Calculated properties

Calculations on Ni1 Pd1 in Pm-3m with PBEsol yield a net magnetic moment μ of 0.5 μB per atom.
Calculations on orthorhombic silicon(IV) selenide ((100) in-plane biaxial strain of -1.5%) with PBEsol+D3(BJ) yield a calculated minimum direct energy gap of 1.794 eV.
Calculations on calcium disilicide (CaSi2) in I4/mmm with PBEsol yield a ρ of 2.750 g/cm3, a mean nearest-neighbor separation of 2.683 angstrom, a unit cell dimension a of 3.373 angstrom, a unit cell dimension c of 10.22 angstrom and a shortest interatomic distance involving Ca of 2.983 angstrom. Experiment gives CaSi2 (R-3m) a density of 2.5 g/cm³ (298 K).
With PBE+D3(BJ), we obtain for S3 Se5 W4 in Cm a volume of 19 Å3/atom.
Calculations on Gd1 Mn1 Pb1 in P6_3/mmc with PBEsol (remark: not the ground state) yield a net magnetic moment μ of 3.6 μB per atom.
Calculations on O2 Pb1 Sn1 in Pma2 with rev-vdW-DF2 yield a distance from tin to the furthest atom in its first coordination sphere of 2.412 angstrom.
Calculations on C1 Nb1 Si1 W1 in R3m with optB88-vdW yield a volume of 14 Å3/atom.
With PBEsol, we obtain for Y4AgHg2Ga in R-3m a density of states N(E) averaged over approximately E_F ± 0.2 eV of 0.987 states/eV per atom, a Hill-averaged shear modulus G_H of 29.41 GPa, a VRH Young's modulus of 77.96 GPa, a single-crystal elastic constant C11 of 120.9 GPa, a single-crystal elastic constant C12 of 54.38 GPa and a single-crystal elastic constant C13 of 48.07 GPa.